Na4WO2N2 (space group P-1)
functional: DFT (r2SCAN)
nearest neighbours (W–N): 1.81 Å
nearest neighbours (W–O): 1.87 Å
nearest neighbours (Na–O): 2.29 Å
nearest neighbours (Na–N): 2.38 Å